Simulation summary

Q: What does Meep, on r2SCAN give for W₂CuGa₂Al₃ (P-4m2) (gap: HSE06, wavelength: 365, period: 100, width: 30, height: 150)?
A: The wire-grid extinction ratio at 365 nm is 53.8 dB and the wire-grid transmittance at 365 nm is 56 %.

Task: estimate the Meep, on r2SCAN+U with the gap of HSE06 result for CuPtO2 (Pmna).
Answer: wire-grid extinction ratio at 365 nm 16.4 dB and wire-grid transmittance at 365 nm 71 %

Q: What does Meep, on r2SCAN give for In3SnO6 (R-3)?
A: The wire-grid extinction ratio at 365 nm is 0.3 dB and the wire-grid transmittance at 365 nm is 95 %.

Q: What does Meep, on r2SCAN+U give for rhombohedral CuFeO₂ (gap: own, wavelength: 365, period: 100, width: 30, height: 150)?
A: The wire-grid extinction ratio at 365 nm is 16.1 dB and the wire-grid transmittance at 365 nm is 72 %.

Task: estimate the Meep, on r2SCAN result for W₃N₂ (R-3m).
Answer: wire-grid extinction ratio at 365 nm 31.6 dB and wire-grid transmittance at 365 nm 64 %

Task: estimate the Meep, on r2SCAN+rVV10 with the gap of HSE06 result for Ge₄SbAs₇ (Pmc2₁).
Answer: wire-grid extinction ratio at 365 nm 58.5 dB and wire-grid transmittance at 365 nm 57 %

Task: estimate the Meep, on r2SCAN with the gap of HSE06 result for TiNb₃O₆ (P6₃22).
Answer: wire-grid extinction ratio at 365 nm 22.6 dB and wire-grid transmittance at 365 nm 69 %

Task: estimate the Meep, on r2SCAN result for Li₂La₃Ga₂Ge₃O₅ (R-3m).
Answer: wire-grid extinction ratio at 365 nm 25.1 dB and wire-grid transmittance at 365 nm 66 %